DFT results

- Al2AsS (space group P-3m1): HSE06 hybrid DFT cell volume per atom 23.6 Å3/atom
- AuRhMn2 (space group P4/nmm): r2SCAN meta-GGA shear modulus of elasticity 55 GPa, modulus of elasticity in tension 145 GPa
- BaAs (10-11) surface (space group P-62m): r2SCAN meta-GGA surface energy 0.60 J m⁻²
- Rb4Hf2ZrSn2O12 (space group P-3m1): G0W0@r²SCAN (with r²SCAN's spin-orbit coupling added) calculated minimum direct band gap (G0W0+SOC) 4.65 eV, calculated difference between the direct and fundamental band gaps (G0W0+SOC) 0.00 eV
- Pt2GeSi (space group Pmn21): r2SCAN meta-GGA cell volume per atom 15.7 Å3/atom
- La (space group Fm-3m): a learned potential, on slabs that it relaxed and DFT didn't area-weighted surface energy of the Wulff shape (MLIP-relaxed slabs, no DFT relaxation) 0.86 J m⁻², relative area of the predominant {hkl} family on the equilibrium crystal shape (ECS), from MLIP-optimized slabs without DFT reoptimization 49 %, Wulff shape flatness (MLIP-relaxed slabs, no DFT relaxation) 1, elongation of the Wulff construction from slabs optimized with a machine learning interatomic potential but not with DFT 1, Wulff shape sphericity (MLIP-relaxed slabs, no DFT relaxation) 0.94
- RuNbB2 (space group Pnma), neutral Nb vacancy (V_Nb): r²SCAN with the RPA's correction RPA-corrected E_f(V_Nb) 3.31 eV
- Cu2HfI6 (space group P21/c), (101) surface: r²SCAN+rVV10 surface energy 0.21 J m⁻²
- Pd13Ir3Sb16 (space group P2/m): r2SCAN meta-GGA calculated density 9.93 g cm⁻³, energy relative to competing phases 41 meV/atom, Fermi-level density of states 0.43 per eV per atom
- AlGaYDyO6 (space group P-1): r2SCAN meta-GGA cell volume per atom 10.6 Å3/atom
- In2V3Cl8 (space group C2/m): r²SCAN+rVV10 (remark: the magnetic order is undecided) highest magnetic moment on any atom 2.43 Bohr magnetons, magnetisation μ_0M 0.11 T, FM stabilisation energy against the most favourable competing order -33 meV per magnetic atom
- RaCO3 (space group Pbcm): HSE06 hybrid DFT calculated band gap 6.00 eV
- Ta3NaN4 (space group P-3m1): r2SCAN meta-GGA shear modulus of elasticity 118 GPa, modulus of elasticity in tension 299 GPa
- Y2ON (10-17) surface (space group R-3m): r2SCAN meta-GGA surface energy 1.26 J m⁻²
- TiHf29O32N18 (space group Cm), neutral N vacancy (V_N), N-rich growth conditions: r2SCAN meta-GGA formation enthalpy 4.86 eV
- GaLaSrO4 (space group Cmcm), H interstitial (H_i): r²SCAN, against HSE06's band edges donor ionization energy 1.47 eV, E_A − E_V 3.36 eV, deepest defect level measured from the nearest band edge 1.47 eV, E_f(H_i⁺) at the VBM referenced to H2(g) -1.78 eV